YCuAl₂ (C2/m, monoclinic), neutral yttrium monovacancy (20-fold site), 36-atom supercell | DFT (PBEsol) | electronic DOS in a window of about ±0.4 eV centered on the Fermi energy 0.549 states/eV per atom
Ag3Al5 (P2/m), neutral Al vacancy (next to 4 Ag and 8 Al), 32-atom cell | HSE06 hybrid DFT | electronic DOS in a window of about ±0.4 eV centered on the Fermi energy 0.293 states/eV per atom
TaS₄ (C2/c, monoclinic), iodine on the sulfur site (site 4 of 4), 1 of 32 replaced | rVV10 | electronic DOS in a window of about ±0.4 eV centered on the Fermi energy 0.127 states/eV per atom
ordered Sn₀.₅Ge₂.₅C (P1, triclinic), neutral antisite germanium on the carbon sublattice (next to 4 Ge), 32-atom supercell | GFN1-xTB (tight binding) | electronic DOS in a window of about ±0.4 eV centered on the Fermi energy 0.092 states/eV per atom